Crystal; Symmetry; Functional; V/N [Å³/atom]
Ni2PdVGe2; P4mm; r2SCAN meta-GGA; 13.3